IrSb2 in P2_1/c (temperature: 600) was studied in Boltzmann equation in the hybrid HSE06, where its HSE06-BTE ⟨κ_l⟩ at 600 K equals 10.51 W/m·K, its lowest directional lattice thermal conductivity at 600 K from the Boltzmann transport equation with HSE06 equals 9.17 W/m·K, its ratio of κ_L along the most conductive direction to that along the least conductive at 600 K (Boltzmann transport, HSE06) equals 1.24, its HSE06-BTE average phonon linewidth normalized by frequency at 600 K equals 0.50 % and its proportion of lattice thermal conductivity due to interband phonon tunnelling at 600 K (Boltzmann transport, HSE06) equals 1.06 %.
Within Boltzmann equation in the hybrid HSE06, tricalcium aluminate in I4/mmm (temperature: 600) is found to have a HSE06-BTE ⟨κ_l⟩ at 600 K of 3.91 W/m·K, a lowest directional lattice thermal conductivity at 600 K from the Boltzmann transport equation with HSE06 of 2.54 W/m·K, a ratio of κ_L along the most conductive direction to that along the least conductive at 600 K (Boltzmann transport, HSE06) of 1.81, a HSE06-BTE average phonon linewidth normalized by frequency at 600 K of 7.30 % and a proportion of lattice thermal conductivity due to interband phonon tunnelling at 600 K (Boltzmann transport, HSE06) of 28.00 %.
Cu2MgGeTe4 in I-42m (temperature: 600) was studied in Boltzmann equation in the hybrid HSE06, where its HSE06-BTE ⟨κ_l⟩ at 600 K equals 2.45 W/m·K, its lowest directional lattice thermal conductivity at 600 K from the Boltzmann transport equation with HSE06 equals 2.16 W/m·K, its ratio of κ_L along the most conductive direction to that along the least conductive at 600 K (Boltzmann transport, HSE06) equals 1.20, its HSE06-BTE average phonon linewidth normalized by frequency at 600 K equals 3.99 % and its proportion of lattice thermal conductivity due to interband phonon tunnelling at 600 K (Boltzmann transport, HSE06) equals 4.60 %.